{"compound": "Cd4SeSPo2", "space_group": "I-4", "method": "WC", "energy of formation [eV per atom]": -0.33}
{"compound": "CaRh2Al2", "space_group": "P4/nmm, no. 129", "system": "(100) surface plane, t_film = 4.3 Å", "method": "PBEsol+DMFT", "largest lasting moment of a d shell in the paramagnet [μB]": 0.047, "largest instantaneous moment of a d shell [μB]": 1.093, "mass enhancement of the quasiparticles": 1.060}
{"compound": "V3SiC", "space_group": "Cmcm, no. 63", "system": "(110) surface plane, t_film = 5.8 Å", "method": "r2SCAN", "density of states within about 0.2 eV of the Fermi level [states/eV per atom]": 0.841}
{"compound": "Zr3PtPd2Al3", "space_group": "P-62m, no. 189", "system": "(10-10) surface plane, t_film = 17.9 Å", "method": "HSE06", "calculated band gap [eV]": 0.00}
{"compound": "BaGa", "space_group": "I4/mmm", "system": "(100) surface, 11.0 Å film", "method": "PBEsol", "work function [eV]": 3.28}
{"compound": "Ti2Ni", "space_group": "I4/mcm, no. 140", "system": "neutral interstitial N, supercell of 24 atoms", "method": "mBEEF", "density of states within about 0.4 eV of the Fermi level [states/eV per atom]": 1.268}
{"compound": "Pt6S7O", "space_group": "R32, no. 155", "method": "SevenNet-l3i5 (machine-learned potential)", "remark": "doubtful: the cell and its end members may not have kept one structure", "energy of mixing from Pt3O4 and Pt3S4 in the Pm-3n structure [meV/atom]": 89.22}
{"compound": "SrPdCuGe2", "space_group": "I-4m2, no. 119", "method": "PBEsol", "volume [Å³ per atom]": 18.8}
{"compound": "Ca5Ir3O12", "space_group": "P-62m, no. 189", "method": "vdW-DF-cx", "density of states within about 0.4 eV of the Fermi level [states/eV per atom]": 0.523}
{"compound": "Ta2NbO6", "space_group": "P42/mnm", "system": "(101) surface, 8.6 Å film", "method": "r2SCAN", "electron affinity [eV]": 4.62}
{"compound": "MnPt5", "space_group": "C2/m", "method": "r2SCAN", "remark": "not the ground state", "bulk modulus [GPa]": 236}
{"compound": "ordered ZnTe0.25Se0.75", "space_group": "R-3m, no. 166", "method": "LDA", "hole mass (harmonic mean over directions) [m_e]": 0.323}
{"compound": "PdAuSn", "space_group": "I4mm, no. 107", "method": "LDA", "remark": "doubtful: it includes the strain energy of another functional's geometry", "energy of formation [eV per atom]": -0.30}
{"compound": "BaSrSe2O6", "space_group": "R-3, no. 148", "system": "neutral interstitial H, supercell of 30 atoms", "method": "HSE06", "calculated widest gap near the Fermi level [eV]": 2.100, "calculated gap between filled and empty levels [eV]": 2.100, "net spin moment of the cell [μB]": 1}
{"compound": "Zr3RuO", "space_group": "Cmcm, no. 63", "system": "(110) surface plane, t_film = 6.3 Å", "method": "PBEsol", "calculated band gap [eV]": 0.00}
{"compound": "ScBiSe", "space_group": "P4/nmm, no. 129", "system": "(110) surface plane, t_film = 8.1 Å", "method": "r²SCAN+SOC", "remark": "doubtful: it includes the strain energy of another functional's geometry", "surface energy [J/m²]": 0.40}